Crystal & Space group & Functional & Electronic density of states near the Fermi level (within about 0.4 eV) [states/eV per atom] \\
\hline
ScPtAl & Pnma & LDA & 0.542 \\